According to DFT-r2SCAN, Ta2Nb2Au (C2/m) has a formation energy from the elements of -0.04 eV/atom.

According to PBEsol+D3(BJ), Na4AgI5 (Immm) (remark: doubtful: it includes the strain energy of another functional's geometry) has a formation energy from the elements of -1.31 eV/atom.

At the DFT-PBEsol level, Y3Sc2InN6 (Cmmm) shows a formation energy from the elements of -1.54 eV/atom.

At the DFT-r2SCAN level, Al3B2As5 (Imm2) shows a formation energy from the elements of -0.26 eV/atom.